Calculated properties

| compound | symmetry | case | functional | remark | result | experiment |
|---|---|---|---|---|---|---|
| La2Ir4GaSi3 | C222 | Gd substituting for La, 1 in 6 | PBEsol | - | a-axis length 5.884 Å; b 5.884 Å; lattice parameter c 10.04 Å; mean distance between the dopant and its 16 nearest neighbours 3.200 Å; relative change in volume per atom -0.733 % | - |
| Al7P3As4 | Cm | Sb(P) (site 3 of 3), 11.1% Sb | r²SCAN | - | calculated largest spacing between adjacent energy levels near the Fermi level 1.731 eV; calculated energy gap between occupied and unoccupied states 1.731 eV | - |
| La3MoO6 | R-3 | - | PBEsol | not the ground state; doubtful | calculated largest spacing between adjacent energy levels near the Fermi level 0.276 eV | - |
| rock-salt gallium nitride (110) surface | - | 4.5 Å film | r²SCAN | doubtful | E_vac − EF 4.87 eV | GaN (P63mc): work function 4.1 eV |
| Ga5PAs4 | Imm2 | (100) surface, 4.0 Å film | PBEsol | - | ionization potential (IP) 5.28 eV | - |
| NiPt (001) surface | I41/amd | 9.5 Å film | PBEsol | - | mean nearest-neighbour (NN) spacing 2.577 Å; film thickness t from the outermost nuclear positions 7.557 Å; shortest interatomic contact 2.556 Å | - |
| CdHg2Te3 | F222 | (110) surface, 6.0 Å film | HSE06 | - | ionization potential (IP) 5.58 eV | - |
| SrMn2F6 | C2/m | - | r²SCAN+rVV10 | not the ground state | magnetic moment per atom 1.11 μB/atom | - |
| CsIn3 | F222 | Pb(In) (6-fold site), 1 in 18 | r²SCAN | - | substitution energy 0.40 eV | - |
| manganese(II) nitride (Mn3N2) | I4/mmm | Bi(Mn) (5-fold site), 1 in 24 | vdW-DF2 | - | density of electronic states g(E) within roughly 0.4 eV on either side of the Fermi level 0.735 states/eV per atom; degree of spin polarisation around EF -10.55 %; total spin moment per cell 7.223 Bohr magnetons; largest atomic spin magnetic moment 2.730 Bohr magnetons | - |
| Ba5Ga5Si | P-6m2 | Si(Ga)[0] (4-fold site), 33-atom cell | HSE06 | - | density of electronic states g(E) within roughly 0.4 eV on either side of the Fermi level 0.281 states/eV per atom | - |
| BaAg6P2 | P4/mmm | - | vdW-DF2 | - | density of electronic states g(E) within roughly 0.4 eV on either side of the Fermi level 0.257 states/eV per atom | - |
| NbCrN | P4/nmm | N(i)[0], 24-atom cell | HSE06 | - | density of electronic states g(E) within roughly 0.4 eV on either side of the Fermi level 0.280 states/eV per atom | - |
| VNbO4 | C2/c | v(O)[0] (3-fold site), 24-atom cell, from the pure elements | HSE06 | - | ΔEf 4.22 eV | - |
| Sn2GeSi3C2 | Pm | - | PBEsol | - | V/N 18.1 Å^3/atom | - |
| YbGa2Al2 (100) surface | I4/mmm | 4.1 Å film | rVV10 | doubtful: it includes the strain energy of another functional's geometry | E_surf 0.95 J/m^2 | - |
| Ti5Ta5Si6 | Amm2 | neutral Ti-on-Ta antisite (next to 5 Si, 4 Ta and 6 Ti), 32-atom cell | r²SCAN | - | mean radial displacement of the defect's first coordination shell (positive outward) 0.004 Å; largest displacement of a host atom 0.060 Å | - |
| iodine (I) | Cmcm | V(I)[0] (site 2 of 2), 32-atom cell | r²SCAN+D3(BJ) | - | mean radial displacement of the defect's first coordination shell (positive outward) -0.727 Å; largest displacement of a host atom 0.919 Å | - |
| La2Cu3Al | P63/mmc | (10-10) surface, 14.4 Å film | r²SCAN | - | mean nearest-neighbour (NN) spacing 2.698 Å; film thickness t from the outermost nuclear positions 13.13 Å; shortest interatomic contact 2.470 Å | - |
| WC-type ZrSe | P-6m2 | Se(Zr)[0], 54-atom cell | r²SCAN | - | density of electronic states g(E) within roughly 0.4 eV on either side of the Fermi level 0.251 states/eV per atom | - |
| CaCu2In | Pmma | V(Ca)[0], 32-atom cell | r²SCAN+D4 | - | density of electronic states g(E) within roughly 0.4 eV on either side of the Fermi level 0.386 states/eV per atom | - |
| Mg2Rh2Al | P4/mbm | V(Mg)[0], 40-atom cell, from the pure elements | SOGGA | doubtful: it includes the strain energy of another functional's geometry | ΔEf 2.79 eV | - |
| TiSi3O8 | P3 | S(O) (site 3 of 4), 1 in 24 | HSE06 | - | calculated largest spacing between adjacent energy levels near the Fermi level 4.524 eV; calculated energy gap between occupied and unoccupied states 4.524 eV | - |
| Nb5MoC3N3 | P3m1 | V(N)[0] (site 1 of 3), 48-atom cell, from the pure elements | HSE06 | doubtful: it includes the strain energy of another functional's geometry | ΔEf 2.25 eV | - |
| SrPdAl3 (100) surface | I4mm | 8.7 Å film | mBEEF | doubtful | density of electronic states g(E) within roughly 0.2 eV on either side of the Fermi level 0.477 states/eV per atom | - |
| Mg2Au9 | P-1 | neutral Au vacancy (site 1 of 5), 33-atom cell, Mg-rich | SevenNet-0 (machine-learned potential) | - | ΔEf 0.13 eV | - |
| K2NaInBr4 | P2/m | Pb substituting for In, 1 in 4 | mBEEF | - | total spin moment per cell 0.998 Bohr magnetons; largest atomic spin magnetic moment 0.320 Bohr magnetons | - |
| CsCaSbBr6 (11-20) surface | P312 | 7.3 Å film | PBEsol | - | E_surf 0.15 J/m^2 | - |
| Pd2InSb | P-6m2 | Sn(In), 1 in 8 | N12 | - | substitution energy -0.39 eV | - |
| LaAuSb | P63/mmc | Pb(Sb), 1 in 12 | r²SCAN | - | a-axis length 4.683 Å; lattice parameter c 17.19 Å; mean distance between the dopant and its 3 nearest neighbours 2.848 Å; relative change in volume per atom 0.210 % | - |
| ThCd2 (10-11) surface | P6/mmm | 8.0 Å film | r²SCAN | - | mean nearest-neighbour (NN) spacing 3.054 Å; film thickness t from the outermost nuclear positions 6.003 Å; shortest interatomic contact 2.929 Å | - |
| ordered CaRhFeAs0.5P1.5 | C2 | - | r²SCAN | - | formation energy per atom -0.80 eV per atom | - |